First-principles data

PBEsol run on LaAuPb (No. 186), shear strain of +1.5% between the [1-100] and [0001] directions finished: calculated electronic band gap = 0.00 eV
HISS run on LaCoGe (No. 129), NSP calculation finished: calculated electronic band gap = 0.00 eV
r2SCAN run on Cd5SSeTe3 (R3m), R3m order with 14% unlike pairs finished: calculated electronic band gap = 0.57 eV
HSE06 run on Ba9Ge4O (No. 87), uniaxial strain ∥ [001]: +1.5%, transverse dimensions constant finished: calculated electronic band gap = 0.37 eV
r2SCAN run on ordered Mg0.5Hg0.5Te (No. 31), uniaxial [010] strain of -1.5% finished: calculated electronic band gap = 0.95 eV
HSE12s run on CoPtAgCu (No. 25) finished: calculated electronic band gap = 0.00 eV
HSE03+SOC run on SrAuAs (P-6m2), +2.4% biaxial strain in the (0001) plane, other dimensions held finished: calculated electronic band gap = 0.00 eV
r2SCAN run on ScGe3O6H3 (R3m), at 1.5 GPa finished: calculated electronic band gap = 2.11 eV
optB88-vdW run on V3Cr5 (No. 65) finished: calculated electronic band gap = 0.00 eV
r2SCAN+D3(BJ) run on LiAgHgSnS3Te (No. 8) finished: calculated electronic band gap = 0.35 eV
rev-vdW-DF2 run on NbSn2S2Se4 (No. 156), biaxially strained by +1.2% in the (0001) plane finished: calculated electronic band gap = 0.00 eV
HSE06 run on Ti5C3P2 (No. 166) finished: calculated electronic band gap = 0.00 eV
optB88-vdW run on bcc strontium finished: calculated electronic band gap = 0.00 eV; vs expt.: Sr (fcc, Fm-3m): band gap 0 eV (a metal, no gap)
LDA run on CmS2 (No. 225) finished: calculated electronic band gap = 0.00 eV
HSE06 run on MgPt4Ni2Pd2 (No. 44) finished: calculated electronic band gap = 0.00 eV
DD-r2SCANH run on Cd3Zn3S2Se4 (No. 6) finished: calculated electronic band gap = 1.96 eV